DFT results

Task: estimate the hybrid DFT (HSE06) result for CaGa2S4 (#14).
Answer: theoretical least direct gap 3.53 eV and theoretical band gap with spin-orbit coupling 3.53 eV
As measured, CaGa2S4 (orthorhombic, Fddd) has a band gap of 4.2 eV.